Calculated properties

Crystal, Space group, Functional, Mean atomic volume [A^3/atom]
tetragonal Ag4S3, "I4_1/amd, #141", PBEsol, 23.5
Ta3C2P, P63/mmc, HSE12s, 12.4